Calculated properties

Formula, Functional, Shortest adsorbate-to-substrate C–Al bond distance [angstrom], Shortest adsorbate-to-substrate Si–Al bond distance [angstrom], Adsorbate C–Si bond length [angstrom]
SiC adsorbed on Al-terminated θ-CuAl2(001), rev-vdW-DF2, 2.00, 2.69, 1.79